First-principles data

| Formula | Symmetry | System | Method | Remark | Result |
|---|---|---|---|---|---|
| MgIr2In | P4/mmm, tetragonal | neutral hydrogen in an interstitial position, 32-atom cell, μ_i = μ_i(pure element) | BEEF-vdW | doubtful: it includes the strain energy of another functional's geometry | E_form 0.25 eV |
| MnFe2Al3 | - | slab model of the (101) surface, ~8 Å slab cut parallel to {310} of the cubic parent structure, with Cd occupying the outermost Al sites | AM05 | - | calculated VBM–CBM gap 0.00 eV |
| SrAg2Te2 | C2/c, monoclinic | (001) facet, thickness t = 10.1 Å | r2SCAN+D3(BJ)-ATM | - | electron affinity χ 3.00 eV |
| CaCuPd3Zn2 | Fmm2 | - | PBEsol | - | N(E) within ~0.4 eV of E_F 0.362 states/eV per atom; mixing energy relative to CaCu4Zn2 and CaPd4Zn2 in the I4/mmm structure -34.24 meV/atom |
| Hf2Ni3Cu4 | C2/m | - | r2SCAN | - | N(E) within ~0.4 eV of E_F 0.497 states/eV per atom |
| HgP2 | P4_32_12, tetragonal | (100) facet, thickness t = 7.9 Å | vdW-DF | doubtful: it includes the strain energy of another functional's geometry | surface energy per unit area 0.71 J/m^2 |
| CaLaCo4 | F-43m | Sr substituting for Ca, 1 in 4 | PBEsol+DMFT | - | largest lasting magnetic moment of any d shell in the paramagnetic regime 0.538 μB; largest unscreened (instantaneous) d-shell local moment 1.499 μB |
| Sc2NbSi2 | P4/mbm | - | optPBE-vdW | doubtful: it includes the strain energy of another functional's geometry | formation energy from the elements -0.65 eV atom⁻¹ |